{"compound": "NiRhSi4", "space_group": "P4/mmm", "method": "LAK", "remark": "doubtful", "density of states within about 0.4 eV of the Fermi level [states/eV per atom]": 0.222}